DFT results

crystal	symmetry	case	theory	remark	E_rel (q = -1, from the q = -2 geometry) [eV]	mean number of phonons emitted (Huang–Rhys factor) on relaxing in charge state -1 from the charge -2 geometry
monoclinic HfO2	P21/c	Be on Hf's site, net spin 1 μB at charge -1 and 0 μB at charge -2	HSE06 hybrid DFT	it has rearranged away from the named sites; one charge is never the lowest (negative U); from an extrapolated curve; such values missed their lab check	1.12	33